Simulation summary

Q: What does r²SCANh give for monoclinic Mg3NiO4 (#8) (remark: the magnetic order is undecided)?
A: The largest atomic moment is 1.65 μB, the magnetisation is 0.00 T and the lead of parallel spins over the best other order is -1 meV per magnetic atom.

Q: What does r²SCAN give for the (-111) face of triclinic RuP (#2) (remark: on (−111), next to Ru)?
A: The energy of H2's fragments side by side in r2SCAN is -0.97 eV.

Task: estimate the r²SCAN result for the (113) face of ω-phase FeCu2Al7 (ISPIN = 1).
Answer: work function 4.2 eV

Task: estimate the r²SCAN result for monoclinic KCa2La2Fe2TiSbO12 (#4).
Answer: density 5.33 g/cm³, energy above competing phases 115 meV/atom and cohesive energy 5.69 eV/atom

Q: What does r²SCAN+rVV10 give for K2Ca7 (P-3m1)?
A: The density is 1.40 g/cm³, the cohesive energy is 1.88 eV/atom and the states at Fermi level is 0.635 per eV per atom.

Q: What does r²SCAN give for CuGe2 (Fm-3m)?
A: The density is 6.84 g/cm³, the energy above competing phases is 208 meV/atom, the cohesive energy is 3.68 eV/atom and the states at Fermi level is 0.36 per eV per atom.

Q: What does HSE06 give for monoclinic Si2Se3S (#4)?
A: The calculated band gap is 3.4 eV.

Task: estimate the r²SCAN+rVV10 result for cubic OsTeS (#198).
Answer: volume 18 Å³ per atom

Task: estimate the r²SCAN result for Ca3Lu3Ir3PtGe2Si4 (Cm).
Answer: net magnetic moment 0.0 μB per atom

Q: What does r²SCAN give for Ca2Ni17 (R-3m)?
A: The formation energy is 0.0 eV per atom.

Q: What does r²SCAN+rVV10 give for Li2PaI6 (P-31c) (remark: the magnetic order is undecided)?
A: The net magnetic moment is 0.0 μB per atom.

Task: estimate the r²SCAN result for cubic Li2O (#225).
Answer: formation energy -2.0 eV per atom
Experimentally, it has a formation enthalpy of -142.6 kcal/mol (anti-fluorite, 298 K).

Q: What does r²SCAN give for Ti3Pt2C2 (R-3m)?
A: The density is 10.49 g/cm³, the energy above competing phases is 92 meV/atom, the cohesive energy is 6.70 eV/atom and the states at Fermi level is 0.41 per eV per atom.

Task: estimate the r²SCAN result for the (21-30) face of NiAs-type PtBi (#194).
Answer: work function 4.3 eV

Task: estimate the r²SCAN result for the (100) face of cubic Ag3Pb2Ge3P6 (#217).
Answer: surface energy 0.9 J/m²

Q: What does r²SCAN give for the (101) face of orthorhombic TaIrB3 (#63)?
A: The work function is 4.8 eV.

Task: estimate the r²SCAN result for tetragonal CoZnGe (#129).
Answer: shear modulus 60 GPa and Young's modulus 156 GPa

Q: What does r²SCAN give for trigonal Al7Si4As7 (#156)?
A: The bulk modulus is 79 GPa.

Q: What does r²SCAN+rVV10 give for the (101) face of monoclinic Sc3RuBr4 (#11)?
A: The surface energy is 0.1 J/m².

Task: estimate the PBEsol result for orthorhombic Ba10Sr6La4Cu5O10N10 (#71).
Answer: shear modulus 36 GPa and Young's modulus 94 GPa

Q: What does HSE06 give for Ba4Sr3O2(O2)5 (C2/c)?
A: The volume is 17 Å³ per atom.

Task: estimate the r²SCAN0 result for monoclinic Lu6Sc5SiO17N (#8).
Answer: formation energy -3.7 eV per atom

Q: What does HSE06 give for K2TiO2(O2) (C2/c)?
A: The formation energy is -2.1 eV per atom.

Q: What does r²SCAN give for the (01-12) face of rhombohedral ZnAl31As31Po (#160)?
A: The surface energy is 0.8 J/m².

Task: estimate the r²SCAN result for Tb8CrTe13Cl (Cmc21).
Answer: formation energy -1.6 eV per atom

Q: What does r²SCAN give for orthorhombic PbSm2ZrO7 (#74)?
A: The density is 7.67 g/cm³ and the energy above competing phases is 8 meV/atom.

Task: estimate the r²SCAN result for the (100) face of tetragonal Ti3VReCoO (#109).
Answer: surface energy 2.7 J/m²

Q: What does HSE06 give for cubic Li3Bi3Te2O12 (#230)?
A: The calculated least direct gap is 4.46 eV and the calculated band gap with spin-orbit coupling is 3.68 eV.

Task: estimate the r²SCAN result for Co2NiSn3 (Cmmm).
Answer: formation energy 0.0 eV per atom

Task: estimate the r²SCAN result for cubic TiIrBe2 (#225).
Answer: density 9.47 g/cm³, cohesive energy 5.45 eV/atom and states at Fermi level 0.304 per eV per atom

Task: estimate the r²SCAN+rVV10 result for PdAg15 (P-6m2).
Answer: volume 17 Å³ per atom

Q: What does r²SCAN+rVV10 give for the (0001) surface of ZrNF (R-3m)?
A: The surface energy is 0.7 J/m².